DFT results

Task: estimate the r2SCAN+rVV10 result for the reaction O-ZnMe* + H2O → O-Zn(OH)* + CH4 (co-reactant's ligand exchange; following O-H* + ZnMe2 → O-ZnMe* + CH4; the grafted Zn is bonded to two O of the surface) on a-InGaZnO4 surface with an areal OH density of 6.9 × 10¹⁴ cm⁻² (computational cell spanning 1.16 nm^2) (remark: one patch of a glass that a learned potential made).
Answer: H-C distance at the transition state (a bond that the reaction forms) 1.34 Å, Zn-O distance at the transition state (a bond that the reaction forms) 2.57 Å, O-H distance at the transition state (a bond that the reaction breaks) 1.34 Å, Zn-C distance at the transition state (a bond that the reaction breaks) 2.08 Å and lower bound on the transition state's imaginary frequency 1095 cm-1

Q: What does HISS give for a Re-for-Al substitution in wurtzite aluminum nitride (space group P63mc, hexagonal) (total magnetic moment 1 μB for q = +3 and 2 μB for q = +2) (remark: such values missed their lab check)?
A: The vertical emission energy if radiative (electron capture at charge +3) is 4.94 eV and the vertical photoionization energy (hole release from charge +3) is 1.67 eV.

Q: What does transition-state theory with Eckart tunneling on ωB97M-V//ωB97X-D3(BJ) give for the gas-phase addition MoO2Br2 + SiCl(CH3)3 → MoO(Si(CH3)3(O))Br2Cl (remark: not checked against measurements; may be far slower at low pressure)?
A: The log10 of the reaction probability per collision (100 °C, high-pressure limit) is -18.6, the log10 of the reaction probability per collision (200 °C, high-pressure limit) is -16.0, the log10 of the reaction probability per collision (300 °C, high-pressure limit) is -14.3 and the log10 of the reaction probability per collision (400 °C, high-pressure limit) is -13.1.

Q: What does ωB97M-V/SMD//B3LYP-D4 give for aqueous Ti–N bond cleavage by HF and H3O⁺ in the TiF3-NHTi(OH)3 cluster model of an oxidized titanium nitride surface (via initial addition of the incoming ligand to the metal, 1 M etchant as a preformed complex, 3 added explicit waters) (remark: this method missed its lab check; the metal has fewer neighbors than in many solids, so may react far more easily than its film; the metal may hold too few waters; ωB97M-V's barriers on metals are below measured ones; forms with a further bridge, which can be much lower, were left out)?
A: The Gibbs energy barrier at 25 °C (largest rise from the reactants or any minimum reached first) is 45.8 kJ/mol and the log10 of the Eyring rate per bond in s⁻¹ (25 °C, 1 mol/L of preassociated etchant) is 4.8.

Q: What does RPBE//rev-vdW-DF2 give for the elementary step SiCl(CH3)3* + * → SiCl(CH3)2* + CH3* on Cu(111) (remark: not checked against measurements)?
A: The reaction energy (each species adsorbed separately) is 1.08 eV.

Task: estimate the harmonic transition-state theory on r2SCAN+rVV10//rev-vdW-DF2 result for the reaction RhCp(CO)2* → Rh(cyclo[CCHCHCHCH])(CO)2* + H* on Rh(211) precovered with 7.9 O per nm² (periodic surface cell of 1.78 square nanometres) (remark: the same calculation in rev-vdW-DF2 missed its lab check on clean surfaces' barriers; the layer rearranges into a higher form than its reference, and a lower one may exist; the slab's lower magnetic state isn't used; may be too fast, as any rise to the separated fragments isn't counted).
Answer: log10 of the reaction probability per collision from the gas (300 °C, if the layer doesn't block it) 0.0

Q: What does HSE06 (partly with r2SCAN force constants) + T-matrix and Boltzmann transport give for an I-for-C substitution in 3C-silicon carbide (space group F-43m, cubic) (1E20 defects/cc, defect charge +1, free-carrier scattering off) (remark: the same calculation in r2SCAN missed its lab check on dopants that give free carriers; the defect's scattering is probably a little low; may not be converged in the phonon mesh; from a small supercell, whose images affect the defect strongly)?
A: The reduction of the lattice thermal conductivity at 300 K is 67 % and the added thermal resistivity at 300 K is 3.7 m K/kW.

Task: estimate the PW6B95-D3(BJ)//ωB97X-D3(BJ) result for the vapour-phase abstraction Al(CH3CH(CH3)O)(CH3)2 + F → Al(CH3C(CH3)O)(CH3)2 + HF (remark: the same calculation in ωB97M-V missed its lab check on activation energies; the saddle lies below the separated products).
Answer: activation enthalpy at 298 K (from separated reactants, doublet path) -251.7 kJ/mol

Q: What does HSE06 give for interstitial C near the SiO2/4H-SiC interfaces on both polar faces (2.1 Å into the amorphous SiO2 from interface 1, the Si face, (0001), of 4H-SiC against SiO2, bonded to 1 O at charge +2, bonded to 1 H + 1 O + 1 Si at charge -1) (remark: one site in one model; its rebonding leaves an atom further out short of a bond; the defect moves or rebonds away from this site; its depth differs with its charge; this method missed its lab check)?
A: The transition level above valence band of 4H-SiC (+2/0) is 0.92 eV, the transition level below conduction band of 4H-SiC (+2/0) is 2.22 eV, the transition level above valence band of amorphous SiO2 (+2/0) is 3.18 eV and the transition level below conduction band of amorphous SiO2 (+2/0) is 4.29 eV.

Task: estimate the rev-vdW-DF2 result for the reaction MoCp(CO)(NO)* → MoCp(NO)* + CO* on Mo(111) (remark: this method puts whole depositions too far uphill).
Answer: reaction energy (each species adsorbed separately) 0.17 eV

Q: What does LAK on r2SCAN geometries give for a Ga atom (neighbours O at 1.90, 1.91, 1.93 and 1.94 Å; H at 1.71 Å; nearest metal Ga at 2.84 Å; 1.71 Å from the defect) at an O vacancy with one H 2.9 Å away (charge -1; as H on metal; the missing O was bonded to 4 Ga; the metals nearest to the vacant site are Ga at 1.4 Å, Ga at 1.5 Å, Ga at 2.4 Å, Ga at 3.5 Å and Ga at 3.8 Å) in amorphous In-Ga-O with In:Ga = 1:5 (remark: such values missed their lab check; a learned potential made the glass; metals trap two of the electrons, and in HSE06 such forms are almost never as stable as charge +1; the sign means little, as η is near 1)?
A: The quadrupole coupling C_Q of ⁷¹Ga is -16.8 MHz and the field-gradient asymmetry η is 0.91.

Q: What does PBEsol ΔSCF on r2SCAN+rVV10 geometries give for a surface In atom (bonded to 5 O, and to F of the adsorbate; 0.8 Å below the adsorbate-free surface's top heavy atom; one of 2 alike) beside reacted HF (split into F (on In) and H (on O)) on In2O3(111) (bixbyite, clean surface) (adsorption density 0.56 nm⁻²) (remark: its lab check passed, but had no case like this; its calibration, in a metal, may not carry over; other products may be lower)?
A: The core-level In 3d5/2 binding energy (from the vacuum level of the adsorbate-free surface, calibrated to one measured line) is 449.50 eV.

Task: estimate the r2SCAN result for a free-standing (100) nanofilm (thickness 0.5 nm) of cubic Al2Sc (space group Fd-3m, cubic) (5 atomic layers, Al-terminated on both faces, 300 K, current along the more conductive in-plane <110> axis) (remark: not checked against measurements).
Answer: ballistic conductance per width (Fermi level shifted by -0.2 eV) 3.71 G₀/nm, ballistic conductance per width (Fermi level shifted by -0.1 eV) 3.62 G₀/nm, ballistic conductance per width (Fermi level shifted by +0.1 eV) 2.69 G₀/nm and ballistic conductance per width (Fermi level shifted by +0.2 eV) 2.80 G₀/nm

Task: estimate the harmonic transition-state theory on optB88-vdW//rev-vdW-DF2 result for SiH2SiH2* → 2 SiH2* over O-covered, Si-terminated Mo3Si(110) at an O density of 5.9 nm⁻² (periodic surface cell of 1.35 square nanometres) (remark: the same calculation in rev-vdW-DF2 missed its lab check on clean surfaces' barriers; an adsorbate has partly split; the saddle has no imaginary mode on a rigid slab; the layer rearranges into a higher form than its reference, and a lower one may exist).
Answer: log10 of the forward rate constant in s⁻¹ (200 °C) 9.0, log10 of the forward rate constant in s⁻¹ (300 °C) 9.6 and log10 of the forward rate constant in s⁻¹ (400 °C) 10.1

Task: estimate the r2SCAN result for an O atom (neighbours Zn at 1.96 Å (which has 4 O), Zn at 1.97 Å (3 O), Zn at 2.06 Å (5 O), In at 2.18 Å (4 O); 2.49 Å from the defect) at an O vacancy holding one H (charge -1; as H on metal; the missing O was bonded to 1 In and 3 Zn; nearest metals In at 1.7 Å, Zn at 1.9 Å, Zn at 2.0 Å, Zn at 2.2 Å and Zn at 3.1 Å) in amorphous In-Zn-O with In:Zn = 1:3 (remark: such values missed their lab check; a learned potential made the glass; it may ionize in a larger cell; metals trap two of the electrons, and in HSE06 such forms are almost never as stable as charge +1).
Answer: quadrupole coupling C_Q of ¹⁷O 2.93 MHz and field-gradient asymmetry η 0.60

Task: estimate the r2SCAN with half a core hole result for an O atom (neighbours Zn at 1.92 Å (which has 4 O), Zn at 2.00 Å (5 O), In at 2.09 Å (5 O), Zn at 2.16 Å (6 O)) in amorphous In-Zn-O with In:Zn = 1:1 (defect-free quenched configuration #6, spectral broadening 1 eV, measured ZnO peak used as the energy calibration standard) (remark: such values missed their lab check; a learned potential made the glass).
Answer: onset of the O K-edge absorption (where the cross-section reaches 0.25 Mb) 531.96 eV, centroid of the O K-edge absorption (over 528 to 548 eV) 538.59 eV, peak energy of the O K-edge absorption (1st of 2 peaks) 535.2 eV and peak energy of the O K-edge absorption (2nd of 2 peaks) 537.6 eV

Task: estimate the LAK on r2SCAN geometries result for an In atom (neighbours O at 2.11, 2.15, 2.21 and 2.32 Å; H at 1.80 Å; nearest metal Zn at 3.01 Å; 1.8 Å from the defect) at an O vacancy holding two H (charge 0; as two H on metals; the missing O was bonded to 1 In and 3 Zn; nearest metals Zn at 1.9 Å, Zn at 2.0 Å, In at 2.1 Å, Zn at 2.7 Å and Zn at 2.9 Å) in amorphous In-Zn-O with In:Zn = 1:2 (remark: such values missed their lab check, which had only other elements; a learned potential made the glass).
Answer: quadrupole coupling C_Q of ¹¹⁵In -272 MHz and field-gradient asymmetry η 0.40

Q: What does r2SCAN give for Be impurity in cubic NiAl (nickel monoaluminide) (space group Pm-3m, cubic) (chemical-potential range limited by precipitation of the pure elements or by vacancies forming spontaneously, without other compounds as competing phases) (remark: this method missed its lab check; this route is in doubt)?
A: The equilibrium activation energy of diffusion by Ni vacancies, from its most stable site (Ni-rich) is 5.48 eV, the equilibrium activation energy of diffusion by Al vacancies, from its most stable site (Ni-rich) is 3.07 eV, the equilibrium activation energy of diffusion by Ni vacancies, from its most stable site (Al-rich) is 2.59 eV and the equilibrium activation energy of diffusion by Al vacancies, from its most stable site (Al-rich) is 4.41 eV.

Q: What does r2SCAN + T-matrix and Boltzmann transport give for an As-for-O substitution in wurtzite beryllium oxide (neutral defect, S = 1/2, concentration 1 × 10²⁰ cm⁻³, directionally averaged) (remark: this method missed its lab check; leaves out scattering by the defect's spin or reorientation)?
A: The lattice thermal conductivity at 200 K is 135 W/(m K), the lattice thermal conductivity at 400 K is 99.4 W/(m K) and the lattice thermal conductivity at 600 K is 76.5 W/(m K).

Task: estimate the HSE06-D3(BJ)//r2SCAN+rVV10 result for the reaction O-H* + Zr(MeCp)2Me(OMe) → O-Zr(MeCp)2Me* + MeOH (first ligand exchange) on hydroxylated monoclinic ZrO2(-111) surface bearing 4.5 bridging OH per nm² (computational cell spanning 1.33 nm^2) (remark: not checked against measurements; includes a rearrangement of the surface).
Answer: adsorption energy before reaction (negative if bound) -2.05 eV

Task: estimate the ωB97M-V//ωB97X-D3(BJ) result for the gas-phase reaction BCl3 + (CH3)3CNH2 → BCl2NHC(CH3)3 + HCl.
Answer: Eckart tunneling factor at the highest transition state (100 °C) 1.1, Eckart tunneling factor at the highest transition state (200 °C) 1.1, Eckart tunneling factor at the highest transition state (300 °C) 1 and Eckart tunneling factor at the highest transition state (400 °C) 1

Q: What does rev-vdW-DF2 give for an ordered monolayer of the thiol C8H18S (R-SH → RS* + ½ H2, R = octyl) on uncoated θ-TaN(0001) whose outermost layer is Ta (coverage 4.48 molecules nm⁻², 1 per surface cell) (remark: not checked against measurements; the uncoated surface has a lower, rebuilt form)?
A: The reaction energy per molecule (from the uncoated surface and the gas, negative if favourable) is -3.57 eV and the reaction energy per area (from the uncoated surface and the gas, negative if favourable) is -16.0 eV/nm².

Q: What does r2SCAN with semicore states give for an In atom (bonded to 6 O at 2.14 to 2.40 Å) in amorphous In-Ga-O with In:Ga = 3:1 (pristine structure from quench run 5) (remark: such values missed their lab check, which had only other elements; a learned potential made the glass)?
A: The quadrupole coupling C_Q of ¹¹⁵In is 85 MHz.

Q: What does DD-RSH-CAM give for Zr on Sn's site in alpha-SnO (space group P4/nmm) (remark: an unsure finite-size correction; a charge may not be stable; less sure for a partly filled d or f shell; the host's gap may be too wide; this method missed its lab check)?
A: The transition level above valence band (+2/+1) is 0.27 eV and the transition level below conduction band (+2/+1) is 0.29 eV.

Task: estimate the RPBE result for a cluster of 5 Ta atoms on the bare ZrN(100) surface (lowest-energy isomer identified, without surface reaction) (remark: the same calculation in r2SCAN+rVV10 missed its lab check; the program warned about an electronic state).
Answer: binding energy per atom against isolated adatoms (positive if bound) 1.79 eV, energy to detach one atom as an isolated adatom 1.97 eV, energy per atom relative to the bulk metal 1.70 eV, binding energy per atom against free atoms (positive if bound) 5.77 eV and energy to split into adsorbed clusters of 3 and 2 atoms 3.12 eV

Task: estimate the r2SCAN on HSE06 geometries result for an Ag interstitial in m-hafnium oxide (charge +2, spin 1/2, about Ci symmetry, nucleus: O with 1 Ag at 2.07 Å and 3 Hf at 2.13 to 2.23 Å, 2.07 Å from the atom with the most spin, mean of 2 alike).
Answer: quadrupole coupling eQVzz/h of ¹⁷O -4.32 MHz and net spin on the atom (in its Voronoi cell) 0.153 electrons

Q: What does r2SCAN give for an O atom (bonded to 1 In, 1 Ga and 1 Zn; 3.41 Å from the defect) at an O vacancy holding one H (charge +1; as H on metal; the missing O was bonded to 1 In, 1 Ga and 1 Zn; nearest metals Ga at 2.1 Å, Zn at 2.1 Å, In at 2.7 Å, Ga at 2.7 Å and Zn at 3.1 Å) in a-In–Ga–Zn–O with cation ratio In:Ga:Zn = 1:4:1 (remark: such values missed their lab check; a learned potential made the glass)?
A: The quadrupole coupling C_Q of ¹⁷O is 4.45 MHz and the field-gradient asymmetry η is 0.51.

Q: What does HSE06 give for C on Ge's site next to a vacancy of Ge in diamond-cubic Ge (space group Fd-3m) (in its lowest form at each charge) (remark: the spin is unsure)?
A: The change in formation energy at a hydrostatic volume change of -1.5% (charge -1, Fermi level at the valence band top) is -226 meV, the change in formation energy at a hydrostatic volume change of +1.5% (charge -1, Fermi level at the valence band top) is 200 meV, the change in formation energy at -2% biaxial strain in the (001) plane in the most favourable orientation (charge -1, Fermi level at the valence band top) is -556 meV, the change in formation energy at +2% biaxial strain in the (001) plane in the most favourable orientation (charge -1, Fermi level at the valence band top) is 113 meV, the change in formation energy at -1% strain under uniaxial stress along [110] in the most favourable orientation (charge -1, Fermi level at the valence band top) is -220 meV and the change in formation energy at +1% strain under uniaxial stress along [110] in the most favourable orientation (charge -1, Fermi level at the valence band top) is -13 meV.

Task: estimate the HSE06 + transition-state theory with a kT/h prefactor result for a regular Si-O bond near the interface of nitrided SiO2 on Si(001) (0.9 Å into the amorphous SiO2 from interface 1, total charge 0, reaction: among the atoms of Si-O + H2O, a step that breaks O-H and forms Si-O and O-H) (remark: one path at one site in one model; a more direct path may be much lower; a higher saddle may be missing; not checked against measurements).
Answer: log10 of the zero-point-corrected reverse rate per second (at 125 °C) 6.6 and log10 of the zero-point-corrected reverse rate per second (at 400 °C) 9.4

Q: What does LAK on r2SCAN geometries give for a Ga atom (bonded to 4 O; 3.66 Å from the defect) at interstitial H (charge -1; as a hydroxyl; nearest metals Zn at 2.2 Å, Ga at 2.5 Å, Zn at 2.5 Å, Zn at 2.7 Å and Ga at 3.0 Å) in amorphous Ga-Zn-O with Ga:Zn = 1:1 (remark: such values missed their lab check; a learned potential made the glass; metals trap two of the electrons)?
A: The quadrupole coupling C_Q of ⁷¹Ga is 17.1 MHz.

Q: What does optB88-vdW//rev-vdW-DF2 give for Ni(EtCp)2 adsorbed on Ni/Si-terminated NiSi(111) precovered with 5.2 Cl per nm² (periodic surface cell of 1.54 square nanometres) (remark: the same calculation in rev-vdW-DF2 missed its lab check on clean surfaces; the layer rearranges into a higher form than its reference, and a lower one may exist; the search may have missed a lower arrangement of the layer)?
A: The adsorption energy (negative if bound) is -1.56 eV and the change in adsorption energy from the clean surface (positive if weaker) is 0.66 eV.

Task: estimate the RPBE ΔSCF on r2SCAN+rVV10 geometries result for a surface O atom (bonded to Ir, and to Ti of the adsorbate; 0.7 Å above the adsorbate-free surface's top heavy atom) beside intact adsorbed Ti(OMe)4 on Ir(111), with a quarter layer of O in fcc hollows (2×2) (coverage 0.98 per nm²) (remark: its lab check passed, but had no case like this; a bond of the surface opens).
Answer: core-level O 1s binding energy (from the Fermi level, calibrated to one measured line) 529.41 eV